InGaZnO4 with an amorphous structure, In atom (neighbours O at 2.13, 2.18, 2.20 and 2.33 Å; nearest metal Zn at 3.07 Å; 2.33 Å from the defect) with the most spin in its sphere at an O vacancy with one H 2.5 Å away (charge 0; as H on metal; the missing O was bonded to 2 In and 2 Zn; the metals nearest to the vacant site are In at 2.3 Å, Zn at 2.4 Å, Zn at 2.4 Å, In at 2.8 Å and Zn at 2.9 Å) / r2SCAN (remark: not checked against measurements; a learned potential made the glass; it may ionize in a larger cell; this method's Ga and In couplings were 30 to 70% too small in two measured radicals; the isotropic part lacks core polarization; this form is never the stable one in HSE06) / ¹¹⁵In Fermi contact hyperfine coupling: 5225 MHz / smallest-magnitude eigenvalue of the In-115 hyperfine matrix: 5192 MHz / principal value of A(¹¹⁵In) with the second-largest magnitude: 5199 MHz / ¹¹⁵In HFCC (largest-magnitude principal component): 5284 MHz
amorphous In-Ga-O with In:Ga = 1:2, In atom (neighbours O at 2.13, 2.13, 2.13, 2.17, 2.34 and 2.51 Å; nearest metal Ga at 3.17 Å; 4.41 Å from the defect) at an O vacancy holding one H (charge 0; as H on metal; the missing O was bonded to 3 Ga; nearest metals Ga at 1.6 Å, Ga at 1.9 Å, Ga at 2.3 Å, In at 3.3 Å and In at 3.7 Å) / r2SCAN (remark: not checked against measurements; a learned potential made the glass; it may ionize in a larger cell; this method's Ga and In couplings were 30 to 70% too small in two measured radicals; the isotropic part lacks core polarization; this form is never the stable one in HSE06) / ¹¹⁵In Fermi contact hyperfine coupling: 255 MHz / smallest-magnitude eigenvalue of the In-115 hyperfine matrix: 252 MHz / principal value of A(¹¹⁵In) with the second-largest magnitude: 252 MHz / ¹¹⁵In HFCC (largest-magnitude principal component): 260 MHz